| Formula | Symmetry | System | Theory | Result |
|---|---|---|---|---|
| tetragonal CaScP | P4/nmm | - | DFT (PBEsol) | energy of formation -1.0 eV per atom |
| FrFeF6 | R-3 | on the lattice of FrOsF6 | r2SCAN+rVV10 | largest spin moment on one atom 2.413 μB |